Simulation summary

With r²SCAN+rVV10, we obtain for the (001) surface of ThTiO4 in I41/a an ionisation energy of 7.1 eV.
With r2SCAN, we obtain for Au2 F8 Pb1 in #97 a compression modulus of 33 GPa.